First-principles data

tetragonal CdAg2ZrS4 (cadmium silver zirconium sulfide) [#82] by PET-OMat-S (machine-learned potential) → C44 13.18 GPa, Poisson's ratio from the Hill-averaged bulk and shear moduli 0.409, aggregate compressional wave velocity VP 3.797 km/s, shear sound speed (polycrystalline) 1.490 km/s, elastic Debye temperature θD 171.7 K
rhombohedral Ti-Cu-Al compound Ti2CuAl3 [#166] by MACE-MPA-0 (machine-learned potential) → C44 73.79 GPa, Poisson's ratio from the Hill-averaged bulk and shear moduli 0.245, aggregate compressional wave velocity VP 7.196 km/s, shear sound speed (polycrystalline) 4.180 km/s, elastic Debye temperature θD 555.8 K
tetragonal Ge4SSe2Te [#123] by PBEsol → C44 13.04 GPa, Poisson's ratio from the Hill-averaged bulk and shear moduli 0.272
tetragonal Cs2SnCl4I2 [#139] by PET-OMAD-S (machine-learned potential) → C44 6.78 GPa, ω_max(Γ) of the simulation cell 276.8 cm^-1, Poisson's ratio from the Hill-averaged bulk and shear moduli 0.264, aggregate compressional wave velocity VP 2.074 km/s, shear sound speed (polycrystalline) 1.174 km/s, elastic Debye temperature θD 118.9 K
trigonal PbMgSnS3 (lead magnesium tin sulfide) [#156] by PBEsol → C44 45.43 GPa, Poisson's ratio from the Hill-averaged bulk and shear moduli 0.286, aggregate compressional wave velocity VP 4.434 km/s, shear sound speed (polycrystalline) 2.427 km/s, elastic Debye temperature θD 285.9 K
YCo2SiAs [I4mm] by SevenNet-l3i5 (machine-learned potential) → C44 57.39 GPa, Poisson's ratio from the Hill-averaged bulk and shear moduli 0.317, aggregate compressional wave velocity VP 5.562 km/s, shear sound speed (polycrystalline) 2.879 km/s, elastic Debye temperature θD 386.8 K
tetragonal ScZrSi2P2 [#99] by PET-MAD-S 1.6 (machine-learned potential) → C44 22.22 GPa, Poisson's ratio from the Hill-averaged bulk and shear moduli 0.303, aggregate compressional wave velocity VP 6.464 km/s, shear sound speed (polycrystalline) 3.439 km/s, elastic Debye temperature θD 442.3 K
trigonal InAl5As4Sb2 [#156] by PET-OMAD-S (machine-learned potential) → C44 25.35 GPa, Poisson's ratio from the Hill-averaged bulk and shear moduli 0.290, empirical Vickers hardness estimate 4.257 GPa, aggregate compressional wave velocity VP 4.721 km/s, shear sound speed (polycrystalline) 2.565 km/s, elastic Debye temperature θD 289.1 K
tetragonal Zr-Ti-Zn compound ZrTiZn [#107] by PET-OMat-S (machine-learned potential) → C44 76.79 GPa, Poisson's ratio from the Hill-averaged bulk and shear moduli 0.296, aggregate compressional wave velocity VP 5.072 km/s, shear sound speed (polycrystalline) 2.730 km/s, elastic Debye temperature θD 343.6 K
trigonal Cd3HgS2Te2 [#156] by N12 → C44 12.64 GPa, Poisson's ratio from the Hill-averaged bulk and shear moduli 0.350, aggregate compressional wave velocity VP 3.301 km/s, shear sound speed (polycrystalline) 1.585 km/s, elastic Debye temperature θD 171.2 K
tetragonal Cu2SnGeP4 [#82] by PET-OMAD-S (machine-learned potential) → C44 28.86 GPa, Poisson's ratio from the Hill-averaged bulk and shear moduli 0.389, aggregate compressional wave velocity VP 4.863 km/s, shear sound speed (polycrystalline) 2.072 km/s, elastic Debye temperature θD 259.1 K
cubic MgPd2As (magnesium palladium arsenide) [#225] by PBEsol → C44 48.40 GPa, Poisson's ratio from the Hill-averaged bulk and shear moduli 0.396, aggregate compressional wave velocity VP 4.457 km/s, shear sound speed (polycrystalline) 1.847 km/s, elastic Debye temperature θD 250.1 K